Computed values

gas-phase dissociative ionization e⁻ + RhCp(CO)(SMe2) → Rh(CO)(SMe2)⁺ + Cp + 2 e⁻ / r2SCAN-D4//ωB97X-D3(BJ) (remark: not checked against measurements; a ground state's spin is unsure) / thermochemical threshold at 0 K 10.09 eV